DFT results

Within r2SCAN+rVV10 and r2SCAN, 4H-SnS2 (remark: signs depend on the cell's orientation) is found to have a piezo coefficient d15 of 6.0 pC/N, a piezo coefficient d31 of -0.1 pC/N and a piezo coefficient d33 of 0.9 pC/N.
Within r2SCAN, BaZnSnF6 in P3, no. 143 (remark: signs depend on the cell's orientation) is found to have a piezo coefficient d11 of 27.5 pC/N, a piezo coefficient d14 of 11.2 pC/N, a piezo coefficient d15 of -19.8 pC/N, a piezo coefficient d22 of 8.6 pC/N, a piezo coefficient d31 of 1.1 pC/N and a piezo coefficient d33 of -14.3 pC/N.
Within r2SCAN, half-Heusler ZrPdSn (remark: signs depend on the cell's orientation) is found to have a piezo coefficient d14 of 1.6 pC/N.
brownmillerite Sr2In2O5 in Ima2, no. 46 was studied in r2SCAN (remark: signs depend on the cell's orientation), where its piezo coefficient d15 equals -7.7 pC/N, its piezo coefficient d24 equals -1.9 pC/N, its piezo coefficient d31 equals -8.1 pC/N, its piezo coefficient d32 equals -1.2 pC/N and its piezo coefficient d33 equals 9.5 pC/N.
Within r2SCAN, γ-CuBr in F-43m, no. 216 (remark: signs depend on the cell's orientation) is found to have a piezo coefficient d14 of 16.4 pC/N. When it is measured, the piezoelectric coefficient d14 is 16 pC/N (zincblende).
Within r2SCAN and HSE06, alpha-Eu2GeS4 (remark: signs depend on the cell's orientation) is found to have a piezo coefficient d34 of -2.0 pC/N and a piezo coefficient d36 of -0.9 pC/N.
Within r2SCAN+rVV10 and r2SCAN, ordered Ba0.5Sr0.5As in P-62m, no. 189 (remark: signs depend on the cell's orientation) is found to have a piezo coefficient d11 of -0.7 pC/N.
HgCdS2 in R3m was studied in r2SCAN+rVV10 and r2SCAN (remark: signs depend on the cell's orientation), where its piezo coefficient d15 equals -12.6 pC/N, its piezo coefficient d22 equals -10.9 pC/N, its piezo coefficient d31 equals -5.9 pC/N and its piezo coefficient d33 equals 12.1 pC/N.
Ag2MgSiS4 in I-4, no. 82 was studied in r2SCAN (remark: signs depend on the cell's orientation), where its piezo coefficient d14 equals 20.2 pC/N, its piezo coefficient d15 equals -4.1 pC/N, its piezo coefficient d31 equals -2.9 pC/N and its piezo coefficient d36 equals 7.6 pC/N.
Within r2SCAN, SrGe4O9 in P321, no. 150 (remark: signs depend on the cell's orientation) is found to have a piezo coefficient d11 of 0.0 pC/N and a piezo coefficient d14 of -2.1 pC/N.
Within r2SCAN, Y2AgCuO4 in P-6m2, no. 187 (remark: signs depend on the cell's orientation) is found to have a piezo coefficient d22 of 0.2 pC/N.
Within r2SCAN, Lu(CH3ON)2(HCO2)3 in C2, no. 5 (remark: signs depend on the cell's orientation) is found to have a piezo coefficient d34 of 1.8 pC/N and a piezo coefficient d36 of 4.6 pC/N.
LaHfSbO6 in P312, no. 149 was studied in r2SCAN (remark: signs depend on the cell's orientation), where its piezo coefficient d14 equals -3.0 pC/N and its piezo coefficient d22 equals 1.5 pC/N.
ZnGa2S4 in P-42m, no. 111 was studied in r2SCAN (remark: signs depend on the cell's orientation), where its piezo coefficient d14 equals 3.0 pC/N and its piezo coefficient d36 equals 2.1 pC/N.
Within r2SCAN, RhNbO4 in I4_1md, no. 109 (remark: signs depend on the cell's orientation) is found to have a piezo coefficient d15 of -14.3 pC/N, a piezo coefficient d31 of -0.4 pC/N and a piezo coefficient d33 of 2.4 pC/N.
Within r2SCAN, MgScAlO4 in R3m (remark: signs depend on the cell's orientation) is found to have a piezo coefficient d15 of 3.1 pC/N, a piezo coefficient d22 of 2.1 pC/N, a piezo coefficient d31 of 1.9 pC/N and a piezo coefficient d33 of -4.4 pC/N.
Gd5Y11O24 in P1 was studied in r2SCAN and HSE06 (remark: signs depend on the cell's orientation), where its piezo coefficient d21 equals 0.0 pC/N, its piezo coefficient d22 equals -0.2 pC/N, its piezo coefficient d23 equals 0.0 pC/N, its piezo coefficient d24 equals 0.0 pC/N, its piezo coefficient d25 equals 0.0 pC/N and its piezo coefficient d26 equals 0.1 pC/N.
SrLaMnNbO6 in Pc, no. 7 was studied in r2SCAN+U and HSE06 (remark: signs depend on the cell's orientation), where its piezo coefficient d31 equals 1.4 pC/N, its piezo coefficient d32 equals 0.0 pC/N, its piezo coefficient d33 equals -3.0 pC/N and its piezo coefficient d35 equals -0.3 pC/N.
SrLaMo2O8 in I-4, no. 82 was studied in r2SCAN+U and HSE06 (remark: signs depend on the cell's orientation), where its piezo coefficient d14 equals -6.5 pC/N, its piezo coefficient d15 equals -1.2 pC/N, its piezo coefficient d31 equals -5.4 pC/N and its piezo coefficient d36 equals 10.6 pC/N.
SeS2 in P1 was studied in r2SCAN+rVV10 and r2SCAN (remark: signs depend on the cell's orientation), where its piezo coefficient d21 equals -2.9 pC/N, its piezo coefficient d22 equals 8.1 pC/N, its piezo coefficient d23 equals -2.4 pC/N, its piezo coefficient d24 equals -1.7 pC/N, its piezo coefficient d25 equals -3.3 pC/N and its piezo coefficient d26 equals 6.6 pC/N.
Within r2SCAN, alpha-quartz BeF2 (remark: signs depend on the cell's orientation) is found to have a piezo coefficient d11 of 2.2 pC/N and a piezo coefficient d14 of 0.6 pC/N.
Within r2SCAN, ordered Mg0.2Zn0.8O in P3m1, no. 156 (remark: signs depend on the cell's orientation) is found to have a piezo coefficient d15 of 11.8 pC/N, a piezo coefficient d22 of -0.1 pC/N, a piezo coefficient d31 of 6.1 pC/N and a piezo coefficient d33 of -13.2 pC/N.
Bi2GeSe4 in R3m was studied in r2SCAN+rVV10 and r2SCAN (remark: signs depend on the cell's orientation), where its piezo coefficient d15 equals -24.9 pC/N, its piezo coefficient d22 equals -11.0 pC/N, its piezo coefficient d31 equals 5.6 pC/N and its piezo coefficient d33 equals -29.3 pC/N.
Within r2SCAN, BiRhSe in P2_13, no. 198 (remark: signs depend on the cell's orientation) is found to have a piezo coefficient d14 of -3.7 pC/N.
Ba3Ho4O9 in R32 was studied in r2SCAN (remark: signs depend on the cell's orientation), where its piezo coefficient d11 equals -0.3 pC/N and its piezo coefficient d14 equals 4.3 pC/N.
Within r2SCAN+rVV10 and r2SCAN, Sb2O2(CO3) in Cm, no. 8 (remark: signs depend on the cell's orientation) is found to have a piezo coefficient d11 of -4.6 pC/N, a piezo coefficient d12 of 3.1 pC/N, a piezo coefficient d13 of -12.9 pC/N, a piezo coefficient d15 of 41.6 pC/N, a piezo coefficient d24 of 51.8 pC/N and a piezo coefficient d26 of 4.3 pC/N.
Within r2SCAN, Mg3TeO6 in R3 (remark: signs depend on the cell's orientation) is found to have a piezo coefficient d11 of 1.2 pC/N, a piezo coefficient d14 of -1.1 pC/N, a piezo coefficient d15 of 2.6 pC/N, a piezo coefficient d22 of 0.7 pC/N, a piezo coefficient d31 of -0.5 pC/N and a piezo coefficient d33 of 2.0 pC/N.
ordered ZnSe0.2S0.8 in P3m1, no. 156 was studied in r2SCAN (remark: signs depend on the cell's orientation), where its piezo coefficient d15 equals 3.2 pC/N, its piezo coefficient d22 equals -0.4 pC/N, its piezo coefficient d31 equals 1.1 pC/N and its piezo coefficient d33 equals -1.7 pC/N.
Within r2SCAN+U and HSE06, Mg2MnSnO6 in R3, no. 146 (remark: signs depend on the cell's orientation) is found to have a piezo coefficient d11 of -1.3 pC/N, a piezo coefficient d14 of -0.3 pC/N, a piezo coefficient d15 of 2.0 pC/N, a piezo coefficient d22 of 0.4 pC/N, a piezo coefficient d31 of -1.3 pC/N and a piezo coefficient d33 of 2.2 pC/N.
Within r2SCAN+U and HSE06, MgV5O12 in P1, no. 1 (remark: signs depend on the cell's orientation) is found to have a piezo coefficient d31 of 1.5 pC/N, a piezo coefficient d32 of -0.6 pC/N, a piezo coefficient d33 of 0.4 pC/N, a piezo coefficient d34 of -2.0 pC/N, a piezo coefficient d35 of -0.1 pC/N and a piezo coefficient d36 of -0.4 pC/N.
Sc2(SeO3)3·3H2O in R3c was studied in r2SCAN (remark: signs depend on the cell's orientation), where its piezo coefficient d15 equals 5.8 pC/N, its piezo coefficient d22 equals -5.0 pC/N, its piezo coefficient d31 equals -1.2 pC/N and its piezo coefficient d33 equals 14.0 pC/N.
Mg2NbVO6 in R3, no. 146 was studied in r2SCAN+U and HSE06 (remark: signs depend on the cell's orientation), where its piezo coefficient d11 equals 2.9 pC/N, its piezo coefficient d14 equals 3.8 pC/N, its piezo coefficient d15 equals -4.8 pC/N, its piezo coefficient d22 equals 0.9 pC/N, its piezo coefficient d31 equals -1.1 pC/N and its piezo coefficient d33 equals 3.9 pC/N.